Calculated properties

According to DFT-r2SCAN, Heusler NdAg2In has an energy below which phonons contribute half of the electrical resistivity at 77 K of 4.9 meV.
At the r2SCAN with spin–orbit coupling level, hole carriers in CaAg2SiTe4 (space group #121) shows a Seebeck coefficient S at T = 600 K and doping concentration 1e+18 cm⁻³ of 611 uV/K, a Seebeck coefficient S at T = 600 K and doping concentration 1e+19 cm⁻³ of 414 uV/K, a Seebeck coefficient S at T = 600 K and doping concentration 1e+20 cm⁻³ of 230 uV/K and a Seebeck coefficient S at T = 600 K and doping concentration 1e+21 cm⁻³ of 95 uV/K.
According to DFT-HSE06, BaInMoF6 (space group #147) has an ion-clamped dielectric constant of 2.87, an optical refractive index of 1.69, a birefringence of 0.053, a sub-gap reflectivity R of 0.066 and a high-frequency polarizability α∞ of 14.6 Å³ per formula unit.
At the DFT-r2SCAN level, Ca5Al2Si2N8 (space group Pbcn) shows an averaged Ca self-IFC of 125 N/m, an averaged Al self-IFC of 360 N/m, an averaged Si self-IFC of 543 N/m and an averaged N self-IFC of 275 N/m.
At the r2SCAN+U+rVV10 level, Cs2KCoCl6 (space group #71) shows a mean vibrational wavenumber of the Cs sublattice of 46 cm^-1, a mean vibrational wavenumber of the K sublattice of 149 cm^-1, a mean vibrational wavenumber of the Co sublattice of 187 cm^-1 and a mean vibrational wavenumber of the Cl sublattice of 144 cm^-1.
At the r2SCAN with spin–orbit coupling level, electrons as charge carriers in Zn4B6O12S (space group #217) shows a Seebeck coefficient S at T = 900 K and doping concentration 1e+18 cm⁻³ of -551 uV/K, a Seebeck coefficient S at T = 900 K and doping concentration 1e+19 cm⁻³ of -354 uV/K and a Seebeck coefficient S at T = 900 K and doping concentration 1e+20 cm⁻³ of -170 uV/K.
At the r2SCAN+U and HSE06 level, NH4NaMnP2O7·3H2O (space group Cc) shows a largest squared electromechanical coupling factor for thickness-shear vibration of 0.8 %, a thin-film piezo coefficient e31f (max.) of 0.21 C/m² and a maximum energy harvesting figure of merit of 0.64 GPa.
At the DFT-r2SCAN level, KNdW2O8 (space group C2/m) shows a strongest infrared line wavenumber of 585 cm^-1, an intensity of the strongest IR band of 2326 km/mol, a sum of IR intensities of 10292 km/mol and a highest longitudinal-optic (LO) polar mode frequency of 954 cm^-1.